Simulation summary

Task: estimate the r2SCAN+D3(BJ) result for KGaGeS4 (I-4, tetragonal) (on the lattice of KGaSnS4).
Answer: lowest optical phonon at the zone centre (negative if imaginary) 76.06 cm⁻¹, mean electronic relative permittivity 4.404, long-wavelength refractive index (mean over directions) 2.099 and birefringence (extraordinary less ordinary index) -0.045

Q: What does r²SCAN give for Ni3Sn4 (C2/m) (+1.2% shear strain between [010] and [100])?
A: The lowest optical phonon at the zone centre (negative if imaginary) is 96.75 cm⁻¹.

Q: What does MACE-MPA-0+D3(BJ) (machine-learned potential) give for Na2SiGeH6 (Pm, monoclinic)?
A: The lowest optical phonon at the zone centre (negative if imaginary) is 68.12 cm⁻¹.

Task: estimate the GGA-PBEsol result for LuMoO4Cl (P-1, triclinic) (+2% biaxial strain in the (001) plane, other dimensions held).
Answer: static dielectric constant 10.2